First-principles data

Calculations on HfTiAg (P4/nmm) with PBEsol yield a lowest ω_opt(Γ) (< 0 if imaginary) of 74.75 cm-1.
Calculations on ordered CsSr0.5Ca0.5IBr2 (I4/mmm) with HSE06 yield a lowest ω_opt(Γ) (< 0 if imaginary) of -29.30 cm-1.
Calculations on AuMoZr2 (Fm-3m) with HISS yield a lowest ω_opt(Γ) (< 0 if imaginary) of 132.9 cm-1.
With PBEsol, we obtain for La2NiGa (P4/mmm) a lowest ω_opt(Γ) (< 0 if imaginary) of 62.68 cm-1.
Calculations on KAuSe (Cmcm) with HSE12s yield a lowest ω_opt(Γ) (< 0 if imaginary) of 21.10 cm-1.
Calculations on MoNbTaP3 (R3) with PET-MAD-S 1.6 (machine-learned potential) yield a lowest ω_opt(Γ) (< 0 if imaginary) of 154.3 cm-1.
With r2SCAN+D3(BJ), we obtain for VOCl2Br (C2/m) (on the lattice of TaOCl2Br) a lowest ω_opt(Γ) (< 0 if imaginary) of -675.7 cm-1.
With PBEsol, we obtain for NiFe2 (Cmmm) a lowest ω_opt(Γ) (< 0 if imaginary) of 163.6 cm-1.